amorphous SiO2 with a surface OH density of 4.1 nm⁻², band of the Hf-O stretch of OH bonded to Hf (one mode per cell) at the reacting site after the step (O)2Hf(NEtMe)2* + H2O → (O)2Hf(NEtMe)(OH)* + HNEtMe (earlier: Hf(NEtMe)4 binds at O-H and loses NEtMe as HNEtMe, then the grafted group loses NEtMe as HNEtMe to another O-H), A_cell = 1.5 nm² by rev-vdW-DF2 (remark: such values missed their lab check in r2SCAN+rVV10; one small patch, and a learned potential made the glass; the product may have lower forms; less sure, as it couples to atoms that were held) → harmonic vibrational frequency 672 cm^-1